We ran PBEsol on Sc2In2BN5 (space group R3m) and found that its formation energy is -0.44 eV per atom.
We ran PBE on InAlAsSb (space group P3m1) and found that its lattice constant a is 4.381 Å, its lattice constant c is 7.185 Å, its density is 4.707 g/cm³ and its mean distance to the nearest neighbour is 2.591 Å.
We ran LDA on ordered Mg0.5Cd0.5GeO2 (space group P4mm) (remark: doubtful) and found that its electron effective mass is 0.75 electron masses.
We ran PBEsol on ordered Mg0.5Zn0.5O (space group P4/mmm) (+3% strain along the [110] axis, no transverse cell relaxation) and found that its lowest optical phonon at the zone centre (negative if imaginary) is 147.8 cm⁻¹ and its mean electronic relative permittivity is 4.359.
When vacancy-ordered double perovskite cesium hexachloroplatinate(IV) (space group Fm-3m) (+1% strain along the [111] axis, no transverse cell relaxation) is calculated with PBEsol, the hole mass (harmonic mean over directions) is 3.321 m_e, the energy relative to the unstrained cell is 0.068 meV/atom and the uniaxial stress, positive in tension is 0.212 GPa.
We ran PBE on TiNbNi4Al2 (space group P4/mmm) (constrained to the TiNbRu4Al2 lattice) and found that its mean distance to the nearest neighbour is 2.655 Å and its mean distance from the Ni site to its 8 nearest neighbours is 2.658 Å.
We ran r²SCAN on Sc2CaHfO6 (space group R-3) (at 3 GPa) and found that its calculated smallest direct gap is 5.056 eV.
When InGaAlN3 (space group Cm) is calculated with HSE06@PBE, the calculated smallest direct gap is 2.417 eV.